compound	space group	system	method	remark	result
Sn2TiIn3O6	C2/m, #12	C2/m order with 67% unlike pairs	vdW-DF2	-	average DOS within approximately ±0.4 eV of the Fermi level 0.239 states/eV per atom; maximum site-projected spin moment 0.755 μ_B
WMoNb2Se8	Pm, #6	+2% biaxial strain in the (001) plane	GFN1-xTB (tight binding)	doubtful: it relaxed to a cell whose proportions differ from the given one's by over 8%	average DOS within approximately ±0.4 eV of the Fermi level 0.578 states/eV per atom; energy difference ΔE with respect to the unstrained lattice 6.733 meV per atom; mean in-plane normal stress in the tension-positive convention 2.788 GPa
Pt4TiS3Se7	P3m1, #156	-	rev-vdW-DF2	-	average DOS within approximately ±0.4 eV of the Fermi level 0.301 states/eV per atom
HgMn4O5	I4/m, #87	no spin	DFT-PBEsol	-	average DOS within approximately ±0.4 eV of the Fermi level 1.534 states/eV per atom; ΔE vs. FM start 1347 meV per Mn atom
PbSnSi4CGe5	R3, #146	+1.6% biaxial strain in the (0001) plane	DFT-PBEsol	-	average DOS within approximately ±0.4 eV of the Fermi level 0.210 states/eV per atom; energy difference ΔE with respect to the unstrained lattice 4.487 meV per atom; mean in-plane normal stress in the tension-positive convention 2.201 GPa
CrNbHfN3	C2/m, #12	-	DFT-r2SCAN	not the ground state	average DOS within approximately ±0.4 eV of the Fermi level 0.374 states/eV per atom; spin polarization near the Fermi level 19.08 %; maximum site-projected spin moment 2.829 μ_B; configurational energy (Imm2 ordering taken as zero) -10.86 meV per atom
Ga3CoMn2	P4/mmm, #123	-	DFT-r2SCAN	-	average DOS within approximately ±0.4 eV of the Fermi level 0.506 states/eV per atom; maximum site-projected spin moment 3.102 μ_B
Pt3Pd5V4	C2, #5	+1.5% biaxial strain in the (001) plane	DFT-r2SCAN	-	average DOS within approximately ±0.4 eV of the Fermi level 0.776 states/eV per atom; energy difference ΔE with respect to the unstrained lattice 5.076 meV per atom; mean in-plane normal stress in the tension-positive convention 3.702 GPa
MoTaN2	Pmm2, #25	Pmm2 order with 17% unlike pairs	rev-vdW-DF2	-	average DOS within approximately ±0.4 eV of the Fermi level 0.354 states/eV per atom
Ta3WTi2C6	P-3m1	-	DFT (LDA)	-	average DOS within approximately ±0.4 eV of the Fermi level 0.334 states/eV per atom
AlZn2AgLa4	C2, #5	-	DFT-r2SCAN	-	average DOS within approximately ±0.4 eV of the Fermi level 0.856 states/eV per atom
PdNb3O8	Cm, #8	-	DFT-r2SCAN	-	average DOS within approximately ±0.4 eV of the Fermi level 0.221 states/eV per atom